Computed values

Sr2Mn17C3 [R-3m] by PBE => E_form 0.1 eV/atom